DFT results

Task: estimate the MACE-MPA-0+D3(BJ) (machine-learned potential) result for a neutral Ta-on-Mo antisite (site 2 of 2) in TaMo2ReS8 (space group Pmm2) (24-atom cell, from the pure elements).
Answer: E$_{f}$ -0.65 eV

Task: estimate the DFT (LDA) result for a neutral vacant silicon site (site 7 of 9) in ordered Ge$_{0.1}$Si$_{0.9}$ (space group No. 8) (30-atom cell, Si-rich) (remark: doubtful: it includes the strain energy of another functional's geometry).
Answer: E$_{f}$ 3.73 eV

Task: estimate the r²SCAN+D3(BJ)-ATM result for a neutral Li interstitial in trigonal Se (space group P3121) (under +3% of biaxial strain in the (0001) plane, 27-atom cell, from the pure elements) (remark: doubtful: it includes the strain energy of another functional's geometry).
Answer: E$_{f}$ -0.72 eV

Task: estimate the MACE-MPA-0 (machine-learned potential) result for neutral gallium on the aluminum site (site 2 of 3) in ordered Al$_{1.5}$Ga$_{0.5}$O$_{3}$ (space group No. 146) (40-atom cell, from the pure elements).
Answer: E$_{f}$ 3.04 eV

Task: estimate the SCAN result for a neutral vacant phosphorus site (site 1 of 2) in ordered AlP$_{0.8}$As$_{0.2}$ (space group No. 8) (30-atom cell, from the pure elements) (remark: doubtful: it includes the strain energy of another functional's geometry).
Answer: E$_{f}$ 4.74 eV

Task: estimate the MACE-MPA-0 (machine-learned potential) result for a neutral vacant lithium site in LiPd$_{2}$Sb (lithium palladium antimonide) (space group No. 225) (32-atom cell, from the pure elements).
Answer: E$_{f}$ 1.46 eV

Q: What does DFT (PBE) give for a neutral rubidium self-interstitial in RbAlHf$_{2}$S$_{5}$O (space group No. 8) (30-atom cell, from the pure elements)?
A: The E$_{f}$ is -1.85 eV.

Q: What does DFT (r2SCAN) give for neutral hydrogen in an interstitial position in intermetallic Cu$_{2}$Cd$_{5}$ (space group No. 194) (28-atom cell, Cd-rich) (remark: doubtful: it includes the strain energy of another functional's geometry)?
A: The E$_{f}$ is 0.48 eV.

Q: What does vdW-DF-cx give for neutral tellurium on the tungsten site (site 2 of 4) in ordered WSe$_{0.25}$Te$_{1.75}$ (space group No. 6) (24-atom cell, from the pure elements) (remark: doubtful: it includes the strain energy of another functional's geometry)?
A: The E$_{f}$ is 2.29 eV.

Task: estimate the PET-OMat-S (machine-learned potential) result for a neutral vacant magnesium site (site 7 of 8) in ordered MgS$_{0.875}$Se$_{0.125}$ (space group No. 156) (48-atom cell, from the pure elements).
Answer: E$_{f}$ 5.46 eV

Task: estimate the PBE+D3(BJ) result for a neutral S vacancy (next to 3 Zr) in ZrTiS2Se2 (space group P3m1) (under -3% of biaxial strain in the (0001) plane, 24-atom cell, from the pure elements).
Answer: E$_{f}$ 3.45 eV

Task: estimate the DFT (PBEsol) result for a neutral vacant tantalum site (site 2 of 3) in HfTa$_{2}$C$_{3}$ (hafnium tantalum carbide) (space group No. 10) (24-atom cell, from the pure elements).
Answer: E$_{f}$ 5.50 eV

Q: What does PET-OMat-S (machine-learned potential) give for neutral gold on the copper site in L10 AuCu (32-atom cell, Au-rich)?
A: The E$_{f}$ is 0.19 eV.

Task: estimate the PET-OMat-S (machine-learned potential) result for a neutral vacant silicon site (site 1 of 5) in Si$_{5}$C (space group No. 187) (36-atom cell, Si-rich).
Answer: E$_{f}$ 1.88 eV

Task: estimate the PET-OMAD-S (machine-learned potential) result for neutral hydrogen in an interstitial position in D022 titanium trialuminide (36-atom cell, Al-rich).
Answer: E$_{f}$ 0.08 eV

Q: What does DFT (LDA) give for a neutral Co vacancy in Co2CrSi (space group Fm-3m) (32-atom cell, from the pure elements)?
A: The E$_{f}$ is 0.72 eV.